DFT results

| Formula | Symmetry | Method | Calculated Eg^dir [eV] |
|---|---|---|---|
| Ba3NiC6 | P63/m, hexagonal | hybrid DFT (HSE06) | 1.30 |
| NiP4F12 | I-43m | hybrid DFT (HSE06) | 6.39 |